ScS (scandium monosulphide) (P6_3/mmc), (10-10) surface, 12.3 Å thick layer / HSE06 / N(E) within ~0.2 eV of EF 0.458 states/eV per atom
Ta-Fe-Zn compound TaFe4Zn (F-43m) / OFR2 / N(E) within ~0.4 eV of EF 0.657 states/eV per atom / spin polarization around the Fermi energy 3.59 % / maximum atom-resolved spin moment 1.814 Bohr magnetons
Ti3VC3 (Cmcm) / PBEsol / N(E) within ~0.4 eV of EF 0.455 states/eV per atom
Li4SrAs2 (R-3m), Si substituting for As, 1 in 14 / r2SCAN / theoretical maximum bandgap in the neighbourhood of the Fermi energy 1.070 eV / theoretical E_gap (HOMO-LUMO) 0.000 eV